First-principles data

Compound & Case & Functional & Remark & Core-level N 1s binding-energy shift (relative to N bonded to 2 H and C in gaseous MeNH2) [eV] & Initial-state part of the N 1s shift (relative to N bonded to 2 H and C in gaseous MeNH2) [eV] & Final-state (screening) part of the N 1s shift (relative to N bonded to 2 H and C in gaseous MeNH2) [eV] \\
\hline
(101) surface of α-cristobalite SiO2 with a single-silanol density of 4.9 nm⁻² & N atom (in CH4Cl2HfN; bonded to H, C and Hf; accepting an H bond from O) of the adsorbed product of the step O-HfCl3* + MeNH2 → O-HfCl2(NHMe)* + HCl (earlier: HfCl4 binds at O-H and loses Cl as HCl), adsorbate coverage of 0.61 per nm² & r²SCAN ΔSCF on r²SCAN+rVV10 geometries & not checked against measurements; the product may have lower forms & -1.32 & 0.75 & -2.07 \\